DFT results

## BaNiS2 (100) surface (space group P4/nmm, tetragonal), 10.8 Å film
DFT-PBEsol results
N(E) within ~0.2 eV of EF: 0.545 states/eV per atom